Simulation summary

- potassium tetrachloridoferrate(III) (space group Ama2, #40): PBE density 1.94 g/cm³, cohesive energy 3.20 eV/atom
- CsCl-type strontium monoxide: r2SCAN density 5.76 g/cm³, energy above competing phases 381 meV/atom, cohesive energy 4.91 eV/atom [lab value: SrO (cubic, Fm-3m): density 5.1 g/cm³ (298 K); SrO (rock salt, Fm-3m): cohesive energy 239.8 kcal/mol]
- spinel CuCr<sub>2</sub>Se<sub>4</sub>: PBE density 5.71 g/cm³, energy above competing phases -35 meV/atom, cohesive energy 3.66 eV/atom, states at Fermi level 0.29 per eV per atom [lab value: density 5.818 g/cm³ (spinel, ceramic, X-ray density)]
- KMn<sub>5</sub>O<sub>10</sub> (space group P-1, #2): r2SCAN+U density 3.31 g/cm³
- NaAuS (space group Fddd, #70): r2SCAN density 6.13 g/cm³, cohesive energy 3.27 eV/atom
- Ta<sub>2</sub>Pb<sub>15</sub>S<sub>3</sub> (space group P-6m2, #187): r2SCAN+rVV10 density 10.98 g/cm³, energy above competing phases 23 meV/atom, cohesive energy 3.91 eV/atom, states at Fermi level 0.39 per eV per atom
- NaPd (space group P6<sub>3</sub>/mmc, #194): r2SCAN density 5.56 g/cm³, energy above competing phases 6 meV/atom, cohesive energy 2.72 eV/atom, states at Fermi level 0.28 per eV per atom
- cesium trichlorochromate(II) (space group C2/c, #15): r2SCAN density 3.39 g/cm³, energy above competing phases -15 meV/atom, cohesive energy 3.44 eV/atom
- chenite (Pb<sub>4</sub>Cu(SO<sub>4</sub>)<sub>2</sub>(OH)<sub>6</sub>): r2SCAN+rVV10 density 6.13 g/cm³, energy above competing phases -8 meV/atom, cohesive energy 4.19 eV/atom [lab value: density 6.044 g/cm³ (chenite, X-ray density)]
- MnFeB<sub>2</sub> (space group P2<sub>1</sub>/m, #11): r2SCAN density 6.67 g/cm³, energy above competing phases 23 meV/atom, cohesive energy 5.43 eV/atom, states at Fermi level 0.41 per eV per atom
- Cs<sub>3</sub>Ni<sub>2</sub>Cl<sub>7</sub> (space group Cmmm, #65): r2SCAN+U density 3.53 g/cm³, energy above competing phases 24 meV/atom
- Ca5As2Te (space group I4/mcm): PBE density 3.44 g/cm³, cohesive energy 3.36 eV/atom, states at Fermi level 0.21 per eV per atom